Within GLLB-SC, tetragonal SnCl$_{2}$F in #139 (6 GPa) is found to have a CBM effective mass of 0.27 m_e.
monoclinic Pt$_{3}$SnS$_{8}$ in #12 (+1.2% (100) biaxial strain) was studied in rev-vdW-DF2, where its CBM effective mass equals 0.37 m_e.
trigonal Al$_{2}$LuYO$_{6}$ in #164 (ε_[1-100] = +2%, uniaxial) was studied in revTPSS, where its CBM effective mass equals 0.36 m_e.
HBr phase III (+2.4% (001) biaxial strain) was studied in r2SCAN, where its CBM effective mass equals 0.39 m_e.
Within MN15-L, fcc Rn is found to have a CBM effective mass of 0.39 m_e.
triclinic Sr$_{4}$As$_{2}$ClBr in #2 was studied in PBEsol, where its CBM effective mass equals 0.32 m_e.
Within PBEsol, rhombohedral RhAuO$_{2}$ in #166 (applied [1-100]–[0001] shear of +5.4%) (remark: doubtful: the gap is so narrow that the bands may be inverted) is found to have a CBM effective mass of 0.50 m_e.
ferroelectric orthorhombic ZrO$_{2}$ was studied in HSE06 (remark: doubtful), where its CBM effective mass equals 2.10 m_e.
Within PBEsol, rhombohedral Ta$_{2}$BaAs$_{2}$O$_{11}$ in #166 (applied [1-100]–[11-20] shear of +4.5%) is found to have a CBM effective mass of 0.60 m_e.
triclinic C$_{8}$H$_{7}$BrSe$_{2}$ in #2 was studied in r2SCAN+D3(BJ), where its CBM effective mass equals 2.30 m_e.
Within r2SCAN, rhombohedral AlLaB$_{2}$O$_{6}$ in #148 (remark: doubtful) is found to have a CBM effective mass of 3.67 m_e.
Within r2SCAN, hexagonal AlScMg$_{4}$O$_{7}$ in #194 is found to have a CBM effective mass of 0.46 m_e.
monoclinic C$_{5}$H$_{8}$NO$_{3}$PS in #14 (1.5 GPa) was studied in TASK (remark: doubtful), where its CBM effective mass equals 8.25 m_e.
orthorhombic Ag$_{2}$CdMgCs$_{2}$S$_{4}$ in #21 was studied in WC, where its CBM effective mass equals 0.38 m_e.
Within rev-vdW-DF2, monoclinic C$_{4}$Br$_{2}$F$_{6}$Te in #15 (3 GPa) is found to have a CBM effective mass of 3.28 m_e.
triclinic SnC$_{2}$N$_{2}$S$_{2}$ in #2 was studied in LAK, where its CBM effective mass equals 1.29 m_e.
monoclinic Sr$_{2}$TeSeV$_{4}$O$_{16}$ in #12 (+1.5% strain along the [100] axis, no transverse cell relaxation) was studied in r2SCAN, where its CBM effective mass equals 1.12 m_e.
Within HISS, monoclinic C$_{3}$H$_{6}$S in #14 (3 GPa) is found to have a CBM effective mass of 4.20 m_e.
tetragonal TiHfO$_{4}$ in #113 was studied in r2SCAN (remark: doubtful), where its CBM effective mass equals 3.90 m_e.
Within r2SCAN+rVV10, monoclinic C$_{6}$H$_{16}$I$_{2}$N$_{2}$Pd in #15 (2 GPa) is found to have a CBM effective mass of 1.04 m_e.
Within r2SCAN, Ge4SPoTe2 in Fmm2 is found to have a CBM effective mass of 0.18 m_e.
Within mBJ+SOC, hexagonal PbAt$_{2}$ in #186 is found to have a CBM effective mass of 0.20 m_e.
ZrS3 in Cmcm (at 4.5 GPa) was studied in HSE06+D3, where its CBM effective mass equals 0.72 m_e.
AgInSe2 in P42/m (-1% uniaxial strain along [100]) was studied in vdW-DF2, where its CBM effective mass equals 0.39 m_e.